Within r2SCAN, KAgBr2 (space group #166) is found to have a clamped-ion dielectric permittivity ε(∞) of 3.39, a lowest optic-mode frequency ω_opt,min of 61 cm-1, a highest phonon frequency at Γ with the non-analytical term correction of 172 cm-1 and a frequency of Ag vibrating in phase with its periodic images of 60 cm-1.
Within at 0 K, r²SCAN, BaZnF4 (space group #36) is found to have a largest component of the clamped Pockels tensor of 1.39 pm/V, a clamped Pockels figure of merit n³r maximised over direction of 5.2 pm/V and a largest clamped electro-optic figure of merit n³r/ε with ε along the field of 0.47 pm/V.
Within r²SCAN+rVV10, Cs2Ti2O5 (space group #215) is found to have a density of 3.61 g/cm^3, an E_hull (compound itself excluded from the hull) of 145 meV per atom and a cohesive energy of 5.66 eV/atom.
RePtB (space group R-3m) was studied in r2SCAN, where its density equals 17.92 g/cm^3, its cohesive energy equals 6.69 eV/atom and its D(EF) equals 0.744 per eV per atom.